Computed values

TaB [Pnma] by r2SCAN -> Θ$_{D}$ (elastic) 588.4 K
CdHfN2 [P3m1] by PBEsol -> Θ$_{D}$ (elastic) 356.1 K
InSe2 [P1] by r2SCAN -> Θ$_{D}$ (elastic) 134.9 K
tetragonal ZrIr$_{2}$Pt [P4/mmm] by vdW-DF-cx -> Θ$_{D}$ (elastic) 396.4 K
monoclinic Pt$_{2}$NiCu$_{3}$ [C2/m] by r2SCAN -> Θ$_{D}$ (elastic) 334.6 K
monoclinic CaMgV$_{2}$O$_{7}$ [C2] by r2SCAN -> Θ$_{D}$ (elastic) 424.2 K
Ca3GdNP2 [Immm] by PBEsol -> Θ$_{D}$ (elastic) 416.4 K
NiAs-type NbS [P63/mmc], started as NiAs type by PBEsol -> Θ$_{D}$ (elastic) 539.2 K
tetragonal Al$_{3}$N$_{2}$As [I-4m2] by r2SCAN -> Θ$_{D}$ (elastic) 616.5 K
BaLuTe2Br [P4/mmm] by r2SCAN -> Θ$_{D}$ (elastic) 192.2 K
monoclinic ZrV$_{6}$Mn$_{2}$ [C2/m] by PBEsol -> Θ$_{D}$ (elastic) 352.0 K
orthorhombic ZrB [Pnma] by PBEsol -> Θ$_{D}$ (elastic) 649.0 K
tetragonal Ba$_{4}$PTe$_{2}$Br [I4/mmm] by r2SCAN -> Θ$_{D}$ (elastic) 183.5 K
Ga4AlBAs6 [P3m1] by r2SCAN -> Θ$_{D}$ (elastic) 375.5 K
hexagonal Zr$_{2}$Sn [P6$_{3}$/mmc] by PET-MAD-S 1.6 (machine-learned potential) -> Θ$_{D}$ (elastic) 311.5 K
hexagonal Li$_{2}$Ba$_{2}$PBi [P-6m2] by PBEsol -> Θ$_{D}$ (elastic) 238.1 K